Calculated properties

HSE06 hybrid DFT run on KNbO3 (Amm2), (010)-oriented surface, terminated by a half-occupied layer of O, with KNbO beneath, from the bulk band edges finished: ionization potential = 7.5 eV
r2SCAN with HSE06 band edges run on Cd3BeS4 (I-42m), Al_{Be} center finished: (+1/0) thermodynamic transition level above the valence band edge = 2.67 eV, (+1/0) thermodynamic transition level below the conduction band edge = 0.04 eV
r2SCAN with HSE06 band edges run on BaY2Si2O7F2 (P-1), Al_{Si} center, atomic position 2i: 0.27, 0.93, 0.22 (remark: further charges may be stable) finished: photoluminescence linewidth at 300 K for recombination of a conduction-band electron with the defect in charge state 0 = 0.81 eV
r2SCAN+rVV10 with HSE06 band edges run on ordered SrSe0.25S0.75 (C2/m), Li_{Sr} center, atomic position 4i: 0.37, 0, 0.13 (remark: further charges may be stable) finished: E_ZPL (electron capture, initial charge 0) = 2.66 eV, Franck–Condon relaxation energy on electron trapping by the 0 charge state = 0.54 eV, average vibrational quantum for electron capture by a centre of charge 0 = 24 meV, Huang–Rhys factor (lower bound) for electron capture in the 0 charge state = 22.8, classical activation energy for non-radiative electron capture by a centre of charge 0 = 2.07 eV, photoluminescence peak energy for radiative recombination of a conduction-band electron with the defect in charge state 0 = 2.12 eV